According to r²SCAN, ThMg2Si2 (space group P-3m1) (elements: metals) has a minimum swap energy ΔE_swap over pairs of unlike atoms of 3.00 eV.